Computed values

Formula & Case & Theory & Remark & Effective correlation energy U (charge -1) [eV] \\
\hline
SiO2/4H-SiC(1-100) interface with one nearby C atom replaced by Si & mixed O/Si coordination (1 O, 3 Si), 0.2 Å inside a-SiO2 from interface 2 & HSE06 hybrid DFT & one site in one model; this method missed its lab check & 0.35 \\